First-principles data

| Formula | Symmetry | Case | Functional | Result |
|---|---|---|---|---|
| Ni3CuAl2 | P3m1 | +2.4% biaxial strain in the (11-20) plane, other dimensions held | r²SCAN | mean distance to the nearest neighbour 2.489 Å; shortest distance from Ni to its first shell of neighbours 2.468 Å; longest distance from Ni to its first shell of neighbours 2.683 Å |
| SrAg3Al2 | P6/mmm | - | LDA | density of states within about 0.2 eV of the Fermi level 0.490 states/eV per atom |
| trigonal LaYCu<sub>2</sub>O<sub>4</sub> | P-3m1, No. 164 | - | GGA-PBEsol | lowest optical phonon at the zone centre (negative if imaginary) 33.24 cm⁻¹ |
| orthorhombic EuCa<sub>2</sub>Sn<sub>4</sub> | Immm, No. 71 | - | GGA-PBEsol | density of states within about 0.2 eV of the Fermi level 0.651 states/eV per atom; spin polarisation near the Fermi level 30.47 %; shear modulus (Hill average) 18.05 GPa; Young's modulus (Hill average) 47.01 GPa; largest spin moment on one atom 6.904 μB; Poisson's ratio (Hill average) 0.302 |